Task: estimate the HSEsol result for a (001) thin film of WTa<sub>2</sub> (about 10 Å thick, with vanadium in place of the outermost tantalum).
Answer: magnetic moment 0.43 μB per atom

Task: estimate the PBEsol+DMFT result for a neutral Nb monovacancy (VNb) (site 1 of 2) in Nb<sub>2</sub>Ta<sub>3</sub>HfN<sub>6</sub> (P3m1) (cell size N<sub>atoms</sub> = 48).
Answer: largest lasting moment of a d shell in the paramagnet 0.174 μB and largest instantaneous moment of a d shell 1.571 μB

Task: estimate the PBEsol result for Te replacing Se (TeSe) (site 1 of 2) in a sheet of Sb<sub>2</sub>Se<sub>3</sub> (diantimony triselenide) (1/18 substitution) (remark: doubtful: the result may have an error that comes from the set-up or the analysis).
Answer: ionization energy 4.95 eV

Q: What does rSCAN give for PbBaO<sub>2</sub> (Pmc2<sub>1</sub>) (remark: doubtful: it includes the strain energy of another functional's geometry)?
A: The formation energy is -2.01 eV per atom.

Q: What does r2SCAN+rVV10 give for P replacing S (PS) (site 3 of 4) in Zn<sub>3</sub>Cd<sub>4</sub>S<sub>4</sub>Se<sub>3</sub> (R3m) (1/12 substitution) (remark: doubtful: it includes the strain energy of another functional's geometry)?
A: The substitution energy is 2.73 eV.

Task: estimate the OFR2 result for a neutral Se monovacancy (VSe) in YSeF (yttrium selenide fluoride) (Pnma) (relative to the pure elements, supercell of 24 atoms) (remark: doubtful: it includes the strain energy of another functional's geometry).
Answer: formation energy 4.64 eV

Q: What does HSE06 give for a (101) film of Sr2Ag (about 10 Å thick, with Ba for the outermost Sr)?
A: The density of states within about 0.2 eV of the Fermi level is 0.812 states/eV per atom.

Task: estimate the PBEsol result for the (110) surface plane of GaCoRhFe (F-43m) (6.2 Å thick film).
Answer: work function 4.84 eV

Q: What does PBEsol give for a neutral Ge-on-Co antisite (next to 7 Co and 6 Ge) in Co5Ge3 (Cmmm) (32-atom cell)?
A: The density of states within about 0.4 eV of the Fermi level is 0.769 states/eV per atom, the spin polarisation near the Fermi level is -0.93 % and the largest spin moment on one atom is 0.080 μB.

Task: estimate the r2SCAN result for Ta substituting for Nb in Nb2VAu (P4/mmm) (25% Ta).
Answer: density of states within about 0.4 eV of the Fermi level 0.894 states/eV per atom

Task: estimate the r2SCAN+rVV10 result for Pd replacing Cu (PdCu) (next to 12 Co, 3 Cu and 1 Nb) in Cu<sub>2</sub>Co<sub>8</sub>NbTi (Cm) (1/6 substitution) (remark: doubtful).
Answer: density of states within about 0.4 eV of the Fermi level 0.976 states/eV per atom, spin polarisation near the Fermi level -45.10 %, net spin moment of the cell 35.74 μB and largest spin moment on one atom 1.979 μB

Q: What does PBEsol give for Zr3TaSi4C8 (P1)?
A: The density of states within about 0.4 eV of the Fermi level is 0.194 states/eV per atom and the energy of mixing from TaSiC2 and ZrSiC2 in the Cm structure is -10.18 meV/atom.

Q: What does r2SCAN give for a (110) thin film of ZnTi<sub>2</sub>Zr<sub>3</sub> (about 9 Å thick, with manganese in place of the outermost titanium)?
A: The work function is 3.50 eV.

Task: estimate the HSE06 result for the (110) surface of CaHe2ZrF6 (Fm-3m) (12.1 Å film).
Answer: mean distance to the nearest neighbour 2.227 Å, distance between the film's outermost nuclei 12.07 Å and shortest distance between two atoms 1.907 Å

Task: estimate the HSE06 result for Se replacing N (SeN) (site 2 of 2) in ScY<sub>2</sub>N<sub>3</sub> (Immm) (3.7% Se doping).
Answer: computed widest gap near the Fermi level 1.022 eV and computed gap between filled and empty levels 0.000 eV

Q: What does HSE06 give for the (11-20) surface plane of TiMgN<sub>2</sub> (R-3m) (13.5 Å thick film)?
A: The surface energy is 2.53 J/m².